Computed values

the reaction Rh(acac)(CO)2(g) + 27/2 H2O2(g) → Rh(s) + 7 CO2(g) + 17 H2O(g), acac: acetylacetonate by ωB97M-V with measured sublimation enthalpies (remark: this method missed its lab check) => reaction enthalpy at 298 K -45.15 eV
PtAl2 (Fm-3m), Cl in an interstitial position, alternative low-energy site, Cl kicks out a host Al atom and occupies its site, coordinated by 4 Pt and 4 Al, 0.41 Å from the nearest ideal Al position, with host Al displaced off-lattice by r²SCAN => Bader charge of Cl -0.61 e, Bader volume of Cl 19.0 Å³
the gas-phase reaction Ta(NH2)5 → Ta(NH2)4 + NH2 by ωB97M-V//PBE0-D3(BJ) (remark: not checked against measurements) => bond dissociation enthalpy at 298 K 342.9 kJ/mol, Gibbs energy of reaction at 298 K and 1 bar 294 kJ/mol, Gibbs energy of reaction at 500 K and 1 bar 262 kJ/mol, Gibbs energy of reaction at 700 K and 1 bar 230 kJ/mol
(101)-oriented α-cristobalite SiO2 with a single-silanol surface concentration of 4.9 × 10¹⁴ cm⁻², O atom (in a molecule with no bond to the surface; bonded to H and O; accepting an H bond from O) of intact adsorbed H2O2, areal coverage of 0.61 per square nanometer by HSE06 ΔSCF on r2SCAN+rVV10 geometries (remark: its lab check passed, but had no case like this; less sure, as electrons probably drifted into a level that the hole pulls down) => core-level O 1s binding energy (from the vacuum level of the adsorbate-free surface, calibrated to one measured line) 540.99 eV, core-level O 1s binding-energy shift (relative to the substrate's own line) 3.04 eV
5-layer stack of MoS2 in AbA CaC BcB CbC BcB stacking, site order: bottom to top, uppercase = anion by r2SCAN+rVV10 (remark: not checked against measurements) => valence band maximum relative to the vacuum above (at Γ) -5.490 eV, share of the valence band maximum on layer 1 from the bottom 15 %, share of the valence band maximum on layer 2 from the bottom 43 %, share of the valence band maximum on layer 3 from the bottom 30 %, share of the valence band maximum on layer 4 from the bottom 11 %, share of the valence band maximum on layer 5 from the bottom 2 %
Hf0.5Zr0.5O2 in the tetragonal P42/nmc structure with Ga replacing 6.25% of the cations, charge-balanced by vacancies on 1.56% of the O sites, coherent with the (001) plane of the polar phase at -3% biaxial strain, in its own most stable orientation, one SQS supercell (Hf15Zr15Ga2O63) by HSE06 on r2SCAN+rVV10 geometries (remark: not checked against measurements) => calculated band gap (counting any defect levels) 5.70 eV
O-decorated Σ11 (332)[1-10] STGB of FCC Cu, interstitial solute, areal density 0.83 nm⁻² by PBEsol + Landauer transport (remark: the same calculation in r2SCAN missed its lab check on pure metals' clean boundaries; may not be converged) => specific resistance added to the clean boundary's 0.084 fΩ m², specific resistance 0.265 fΩ m², mean electron reflection probability 22.9 %, Landauer conductance per area 0.8647 ×10¹⁵ S/m²
aniline adsorbed on amorphous HfO2 with 6.7 F per nm², coverage 0.84 per nm², intact by r2SCAN+rVV10 (remark: one small patch, and a learned potential made the glass; the surface is metastable, as it has a lower form) => deformation energy of the surface 0.44 eV, deformation energy of the adsorbate 0.07 eV, interaction energy of the deformed adsorbate and surface -2.14 eV, nonlocal dispersion term of the adsorption energy -0.55 eV
wurtzite InN (P63mc), Fe on In's site by r2SCAN with HSE06 band edges (remark: an unsure finite-size correction; less sure for a partly filled d or f shell; a charge may not be stable; this method missed its lab check) => transition level above valence band (+3/+2) 0.09 eV, transition level below conduction band (+3/+2) 0.59 eV, transition level above valence band (+2/+1) 0.19 eV, transition level below conduction band (+2/+1) 0.49 eV
InGaZnO4 (amorphous, quench rate = 3 K/ps), Zn atom (bonded to 3 O and 1 H; to 4 O without the defect; 1.71 Å from the defect) at an O vacancy holding one H (charge +1; as H on metal; the missing O was bonded to 1 In, 1 Ga and 2 Zn; nearest metals Ga at 1.9 Å, Zn at 2.1 Å, Zn at 2.5 Å, In at 2.6 Å and Ga at 3.5 Å) by HSE06 on r2SCAN geometries (remark: such values missed their lab check; a learned potential made the glass) => quadrupole coupling C_Q of ⁶⁷Zn 13.4 MHz
gas-phase dissociative ionization e⁻ + RuCpMe(CO) → RuCpMe + CO⁺ + 2 e⁻ by PBE0-D3(BJ)//ωB97X-D3(BJ) (remark: not checked against measurements) => thermochemical threshold energy at 0 K 16.05 eV
clean W(110), reaction HfCp2Me2 → Hf(C5H5)2Me* + Me* (HfCp2Me2 = bis(cyclopentadienyl)dimethylhafnium) at a full inhibitor layer of 3-hexyne (bound by hexyne → C6H9* + ½ H2; 3.4 per nm²), less one molecule per cell,, 1.48 nm² surface unit cell, gas-phase pressure of 10 Pa by transition-state theory on r2SCAN+rVV10 (remark: not checked against measurements; from a constrained structure, not a true saddle; other bonds change too; the product can fall back, so it assumes a further step that takes 1 s; with estimated vibrations) => log10 of the net rate per site in s⁻¹, ignoring competing reactions (150 °C) -24.0, log10 of the net rate per site in s⁻¹, ignoring competing reactions (250 °C) -20.2, log10 of the net rate per site in s⁻¹, ignoring competing reactions (350 °C) -18.6
O_i defect in amorphous Ga-Zn oxide, cation ratio Ga:Zn = 1:5, where at net charge 0 the defect is a peroxide dumbbell, its two O ends bound to Zn at 2.03/2.04 Å and 1.90/2.16 Å respectively by DD-PBE0 (remark: a learned potential made the glass; not checked against measurements, and a related check on crystals missed; a single hole may be bound too weakly; one site in one model) => transition level below conduction band (0/-1) 1.74 eV, transition level below conduction band (-1/-2) 1.91 eV, transition level above valence band (0/-1) 1.87 eV, transition level above valence band (-1/-2) 1.69 eV
4-atom Ag cluster on bare β-Si3N4(0001), most stable isomer lying flat on the surface by r2SCAN+rVV10 (remark: the surface is metastable, as it has a lower form) => shortest Ag-Ag distance within the cluster 2.61 Å, shortest distance to a surface N atom 2.17 Å, net Bader charge on the cluster 0.69 e, net Hirshfeld spin moment on the cluster 0.9 μB, adhesion energy against the free cluster frozen in this shape (positive if bound) 6.77 eV
Au (Fm-3m), off-center O on Au's site by r2SCAN + defect scattering theory => residual resistivity in the dilute limit 7.78 μΩ cm per at.%
gas-phase ion-pair dissociation e⁻ + IrF3Cl → IrF2Cl⁺ + F⁻ + e⁻ by ωB97M-V//ωB97X-D3(BJ) (remark: not checked against measurements; a ground state's spin is unsure) => thermochemical threshold energy at 0 K 10.54 eV
wurtzite AlN co-doped with Be (12.5% of cation sites) and Si (12.5% of cation sites), fully relaxed, single Al36Be6Si6N48 SQS by r²SCAN (remark: the same calculation in r2SCAN+rVV10 missed its lab check) => electromechanical coupling kt² 4.0 %
amorphous indium gallium zinc oxide with an atomic ratio of In:Ga:Zn = 1:4:1, O atom (bonded to 1 In, 1 Ga and 1 Zn at 1.87 to 2.14 Å), defect-free quenched configuration #1 by LAK on r2SCAN geometries (remark: such values missed their lab check; a learned potential made the glass) => quadrupole coupling C_Q of ¹⁷O 4.69 MHz
ring opening of adsorbed cyclo[C(CHC)CCCHCHCH] to CCHCHCHC(C)CHC* on Ru(0001) by harmonic transition-state theory on rev-vdW-DF2 (remark: this method missed its lab check on barriers) => log10 of the forward rate constant in s⁻¹ (200 °C) 4.0, log10 of the forward rate constant in s⁻¹ (300 °C) 5.6, log10 of the forward rate constant in s⁻¹ (400 °C) 6.8, log10 of the backward rate constant in s⁻¹ (300 °C) 2.8
HCOO adsorbed on the Co(0001) surface by rev-vdW-DF2 (remark: this method missed its lab check) => formation energy (against H2O(g), CH4(g) and H2(g)) 1.01 eV
one Li atom on free-standing graphene with a divacancy, at the transition state for passing through by r2SCAN+rVV10 => distance from the sheet's mid-plane 0.00 Å, Bader charge of Li 0.86 e, Hirshfeld moment of Li 0.00 μB, net spin moment 0 μB, shortest Li-C distance 1.85 Å, deformation energy of the sheet 0.34 eV
amorphous Ga2O3, Ga atom (bonded to 4 O; 3.12 Å from the defect) at an O vacancy holding one H (charge +1; as H on metal; the missing O was bonded to 3 Ga; nearest metals Ga at 1.7 Å, Ga at 2.0 Å, Ga at 2.0 Å, Ga at 2.9 Å and Ga at 3.1 Å) by r²SCAN (remark: such values missed their lab check; a learned potential made the glass) => quadrupole coupling C_Q of ⁷¹Ga 22.0 MHz, field-gradient asymmetry η 0.49
gas-phase reaction CF3CHO → CF3CO + H by ωB97M(2)//PBE0-D3(BJ) (remark: not checked against measurements) => reaction enthalpy at 298 K 384.6 kJ/mol
freestanding (111)-oriented Hf0.5Zr0.5O2 thin film 5 cation layers thick, cut from the ferroelectric orthorhombic Pca2_1 phase, polar along c, Hf and Zr ordered in alternate layers, after adsorption of 6 H2O on each face of the 45 Å² cell by r2SCAN on r2SCAN+rVV10 geometries (remark: not checked against measurements; includes the effect of the field from its faces' net charge) => excess energy per surface area (mean of both faces, relative to the crystal and free H2O at 0 K) -0.652 J/m², energy relative to the bulk monoclinic (P21/c) phase and free H2O at 0 K -130.0 meV per cation
B20 CoSi (P213), r2SCAN-relaxed structure by LAK => ballistic conductance per area (across the (001) plane) 0.0573 ×10¹⁵ S/m², ballistic conductance per area (across the (110) plane) 0.0576 ×10¹⁵ S/m², ballistic conductance per area (across the (111) plane) 0.0587 ×10¹⁵ S/m²
added hydrogen atom in amorphous TaN, in one cell, at the highest saddle of the easiest endless path, with nearby atoms Ta 1.73, Ta 1.80, N 1.88 Å away, without zero-point energy by RPBE on rescaled r2SCAN geometries (remark: not checked against measurements; for H in metallic glasses such barriers are mostly above the measured ones; a learned potential made the glass) => activation energy of permeation (per atom, from H2 gas) 0.95 eV, activation energy of diffusion 1.06 eV
gas-phase dissociation AsH2Ph → AsH2 + Ph by B2GP-PLYP-D3(BJ)//ωB97X-D3(BJ) (remark: not checked against measurements) => bond dissociation energy at 0 K 3.15 eV
Si(110) surface with each outermost Si atom capped by one H atom, C atom (in C5H9O2; bonded to H and 2 C) of reacted acetylacetone (enol) (turned into C5H9O2 (with H from the slab, on Si)), areal coverage of 0.80 per square nanometer by PBEsol ΔSCF on r2SCAN+rVV10 geometries (remark: not checked against measurements; other products may be lower) => core-level C 1s binding-energy shift (relative to C bonded to H and 2 C in gaseous Hacac) -1.47 eV
α-Al2O3 (R-3c), Ru on Al's site, net spin 1 μB at charge -2 and 2 μB at charge -3, in a metastable form at charge -2 by r²SCAN (remark: one charge is never the lowest (negative U); the carrier changes its orbital on the way; such barriers missed their lab check, and real ones can be far lower) => classical capture barrier from the configuration-coordinate curves (electron capture at charge -2) 0.16 eV
β-SiC, defect pair of O incorporated on the C sublattice and a Si-site vacancy, 3C polytype, charge +1, spin 3/2, about C3v symmetry, nucleus: Si with 4 C at 1.88 to 1.89 Å, 4.6 Å from the atom with the most spin, mean of 3 alike by PBEsol on HSE06 geometries (remark: a state with opposed spins is lower; not HSE06's ground state) => net spin on the atom (in its Voronoi cell) 0.008 electrons
peroxide defect formed by hole self-trapping (charge state +2) in amorphous In-Ga-Zn-O (In:Ga:Zn = 1:3:6), on atoms up to a few Å from an O site at the VB top, whose original bonds to Zn measured 1.93, 2.02, 2.03 and 2.13 Å by r²SCAN (remark: a learned potential made the glass; not checked against measurements, and a related check on crystals missed; one site in one model; the holes would rather be in the valence band) => transition level below conduction band (+2/0) 1.48 eV, transition level above valence band (+2/0) -0.03 eV
GeBrI2 + I channel of gas-phase GeBrI3 dissociation by ωB97M-V//ωB97X-D3(BJ) (remark: not checked against measurements) => bond dissociation energy at 0 K 2.23 eV